Calculated properties

Q: What does r2SCAN+D3(BJ) give for a neutral Te vacancy (site 1 of 2) in Pt5S2Se6Te2 in Cm (30-atom cell)?
A: The average outward relaxation of the first-neighbor shell around the defect is -0.014 Å and the largest displacement of a host atom is 0.123 Å.

Task: estimate the DFT (r2SCAN) result for a Mg_Ir (q = 0) center (site 2 of 2) in Mg3Ir2ZnSi2 in P3m1 (32-atom host supercell).
Answer: average outward relaxation of the first-neighbor shell around the defect 0.158 Å and largest displacement of a host atom 0.159 Å